First-principles data

* BaMg2As2 in I4/mmm, no. 139: r2SCAN+rVV10 energy of formation -1.1 eV/atom
* SrCdSiS4 in Ama2: HSE06 hybrid DFT calculated least direct gap 3.94 eV
* Ag3Mn2F7 in Cm: r2SCAN+U net moment 0.0 μB/atom
* SiH3Cl in Cmc2_1, no. 36: optB86b-vdW energy of formation -0.4 eV/atom